Calculations on the Ti–O cleavage reaction Ti(OSiH3)2(OH)–OSiH3 + HF + H3O⁺ in water (titanium silicate cluster model) (1 M pre-complexed etchant, +3 explicit H2O, new metal-ligand bond forms first) with r2SCAN-D4/SMD//B3LYP-D4 (remark: this method missed its lab check; the metal has fewer neighbors than in many solids, so may react far more easily than its film; the metal may hold too few waters; ωB97M-V's barriers on metals are below measured ones; forms with a further bridge, which can be much lower, were left out) yield a Gibbs free energy of activation ΔG‡ at 25 °C for the greatest climb from the reactants or any previously reached minimum of 31.4 kJ/mol and a per-bond log10 TST rate (rate in s⁻¹) for 1 M preassociated etchant at T = 25 °C of 7.3.
Calculations on cleavage through a sheet of Zr on Ir sites in the (111) plane of Ir in Fm-3m (3.91 Zr per nm² or 1 per 4 primitive cells of the plane, neutral cell, cut between atomic planes 2.22 Å apart) with PBEsol on rescaled r2SCAN geometries (remark: not checked against measurements) yield a rigid ΔW_sep per Zr atom (doped minus pure crystal) of -0.04 eV, an ideal cleavage strength (rigid separation, estimated at the opening where the r2SCAN stress peaks) of 41.9 GPa and a relative shift of the maximum traction from the pure-crystal value, estimated at the opening of maximum traction in r2SCAN of -6.3 %.